First-principles data

[r²SCAN] Fe-Ni compound FeNi7 (Fm-3m): plasma energy = 6.57 eV, root-mean-square Fermi velocity = 4.53 ×10⁵ m/s, ρ0 × λ = 6.77 ×10⁻¹⁶ Ω m², degree of transport spin polarisation = 55 %
[r²SCAN] Mg-Zr-Ni compound MgZrNi4 (F-43m): plasma energy = 2.68 eV, root-mean-square Fermi velocity = 2.85 ×10⁵ m/s, ρ0 × λ = 20.8 ×10⁻¹⁶ Ω m²